First-principles data

* ScOBr, neutral O vacancy in a sheet, 24-atom cell, from the pure elements: r2SCAN meta-GGA defect formation enthalpy ΔHf 6.91 eV